Formula, Symmetry, System, Method, Remark, Result
TaMo3Se6Te2, "Cm, monoclinic", -, HISS, -, density of states within about 0.4 eV of the Fermi level 0.277 states/eV per atom
NaBe2Zn2P3, "C2/m, monoclinic", "R-3m site ordering, fraction of unlike pairs = 67%", r²SCAN, -, onset of strong absorption (10 per μm) 2.885 eV; reflectance at 589 nm 30.49 %; refractive index at 589 nm 3.426; extinction coefficient at 589 nm 0.355; refractive index at 193 nm 1.303; extinction coefficient at 193 nm 2.726
BaCu2Al, R-3m, -, HSE, -, density of states within about 0.2 eV of the Fermi level 0.456 states/eV per atom; mean Fermi velocity 6.604 10⁵ m/s
MoNiAg2Al6, "Amm2, orthorhombic", external pressure of 3 GPa, BEEF-vdW, -, computed band gap 0.00 eV
Ta2TiNb12, "I4/m, tetragonal", uniaxial strain ε = -2.25% along [001], r²SCAN, -, mean transverse strain 0.853 %
VZrS2Se2, "P-3m1, trigonal", external pressure of 2 GPa, HSE, -, largest spin moment on one atom 1.359 μB
IrIn2BiO8, "Cmmm, orthorhombic", (001) in-plane biaxial strain of +0.8%, vdW-DF2, -, net magnetic moment 0.13 μB per atom
Rb2RuF6, P-3m1, -, r²SCAN, -, volume 16.2 Å³ per atom
CoPt, "P-3m1, trigonal", (0001) in-plane biaxial strain of +0.5%, EAM (force field), -, "energy relative to the unstrained cell 0.681 meV/atom; mean in-plane stress, positive in tension 1.686 GPa"
V5Si, Cmmm, -, PET-MAD-S 1.6 (machine-learned potential), without LO-TO splitting, highest zone-center phonon frequency 379 cm⁻¹
Cu2ZnPbS4, P-42m, -, r²SCAN, -, formation energy -0.48 eV per atom
argutite (germanium dioxide), -, uniaxial strain ε = +1% along [100], rigid-ion Morse (force field), -, "energy relative to the unstrained cell 0.970 meV/atom; uniaxial stress, positive in tension 3.300 GPa"
Ba3V2O7, I4/mmm, spins ferromagnetic, DFT-LDA, doubtful: it includes the strain energy of another functional's geometry, formation energy -3.20 eV per atom
Au2InGaTe4, "I-42m, tetragonal", -, GGA-PBEsol, -, density of states within about 0.2 eV of the Fermi level 0.083 states/eV per atom
FeCo3Ge, Cmcm, at 4 GPa, GGA-PBEsol, -, density of states within about 0.2 eV of the Fermi level 0.699 states/eV per atom; spin polarisation near the Fermi level -32.41 %; largest spin moment on one atom 2.666 μB
NbSn2Se6, C2/m, at 2 GPa, optB88-vdW, -, density of states within about 0.2 eV of the Fermi level 0.259 states/eV per atom
Sc2STe2, "R-3m, rhombohedral", (0001) in-plane biaxial strain of +1.6%, r2SCAN+rVV10, -, lattice constant a 3.990 Å; lattice constant c 29.15 Å; density 4.677 g/cm³; mean distance to the nearest neighbour 2.804 Å; shortest distance from S to its first shell of neighbours 2.791 Å; longest distance from S to its first shell of neighbours 2.791 Å
SrCaPd2O6, "Amm2, orthorhombic", uniaxial strain ε = -2.4% along [010], HSE, -, computed smallest direct gap 2.176 eV
Ba3SrV2O8, Amm2, -, GGA-PBEsol, -, volume 14.1 Å³ per atom
Pd3S, "Cmcm, orthorhombic", uniaxial strain ε = +1.5% along [100], HISS, -, computed band gap 0.00 eV
AgCuHgGeTe4, "Ama2, orthorhombic", -, PET-OMat-S (machine-learned potential), -, formation energy -0.08 eV per atom
GdC2, C2/c, -, r²SCAN, -, volume 14.6 Å³ per atom
HfTiVTe6, "P3m1, trigonal", (0001) in-plane biaxial strain of +0.8%, TM, -, computed band gap 0.00 eV
NaBaHfNbO6, "F-43m, cubic", -, MACE-MPA-0 (machine-learned potential), -, formation energy -3.04 eV per atom
Rh5TlAl4, "P4/mmm, tetragonal", -, PET-OMat-S (machine-learned potential), -, lowest optical phonon at the zone centre (negative if imaginary) 45.02 cm⁻¹
W8Re, I4/mmm, -, GFN1-xTB (tight binding), -, volume 17.0 Å³ per atom
CaNiSi2, R-3m, -, HSE, -, formation energy -0.58 eV per atom
MnFe5Pd2, "Pmmm, orthorhombic", -, r²SCAN, -, computed band gap 0.00 eV
ErPdAs, F-43m, on the lattice of ErPdSb, WC, -, density of states within about 0.2 eV of the Fermi level 6.138 states/eV per atom; mean Fermi velocity 0.343 10⁵ m/s; spin polarisation near the Fermi level -94.52 %; largest spin moment on one atom 2.570 μB
YIn2As3, "I4/mmm, tetragonal", -, HSE, -, computed band gap 0.00 eV
Ag2Rh5, "I4/mmm, tetragonal", -, GGA-PBEsol, without LO-TO splitting, highest zone-center phonon frequency 239 cm⁻¹
Rh6SnPb, "C2/m, monoclinic", C2/m site ordering, r²SCAN, -, volume 15.4 Å³ per atom